| formula | space group | theory | formation energy [eV/atom] | expt. |
|---|---|---|---|---|
| MnVAs | P4/nmm, No. 129 | r²SCAN | -0.50 | - |
| Cs2InAlH6 | Fm-3m | r²SCAN | -0.17 | - |
| Au3SeCl | R3m | r²SCAN+rVV10 | -0.01 | - |
| BiBO3 | Pna21, No. 33 | r²SCAN | -1.88 | - |
| NiMn2(BO3)2 | P21212 | r²SCAN | -2.09 | - |
| BaMg15Se16 | I-43m | r²SCAN | -1.48 | - |
| FeNaO2 | P63/mmc, No. 194 | r²SCAN+rVV10 | -1.77 | FeNaO2 (phase not stated): formation enthalpy = -706.1 kJ/mol (298.15 K) |
| Co2O3 | C2/m, No. 12 | r²SCAN+U | -1.06 | - |
| ordered Cs0.5Rb0.5F | R-3m, No. 166 | r²SCAN+rVV10 | -2.91 | - |
| SnIrGdH2 | P63/mmc, No. 194 | r²SCAN | -0.63 | - |
| BiTlTi6 | Pm-3, No. 200 | PBEsol | -0.12 | - |
| Os7Lu4Ge6 | Im-3m, No. 229 | PBE | -0.39 | - |